crystal	case	functional	remark	⁷¹Ga quadrupole coupling C_Q (eQV_zz/h) [MHz]
non-crystalline InGaZnO4	Ga atom (bonded to 4 O; 3.00 Å from the defect) at an O vacancy holding one H (charge +1; as H on metal; the missing O was bonded to 2 Ga and 1 Zn; nearest metals Ga at 1.9 Å, Zn at 2.4 Å, Ga at 2.9 Å, Ga at 3.0 Å and In at 3.5 Å)	HSE06 on r2SCAN geometries	such values missed their lab check; a learned potential made the glass	13.7